According to r²SCAN+rVV10, the etch step F2(g) → F (on a further Si and a further Si) + F (on the site's neighbour Si), with the surface's Si-Si parted (the first reaction of F2 near the Si-Si dimer bond of (*Si)2(*SiH)SiH; biaxially strained by -2%) on Si(100)-(2×1), with one H on each dimer atom (1.14 nm² cell) (remark: its k-points omit Γ, so the gap may be too wide) has a highest occupied level of the slab (before the step, relative to vacuum) of -5.05 eV and a lowest unoccupied level of the slab (before the step, relative to vacuum) of -3.39 eV.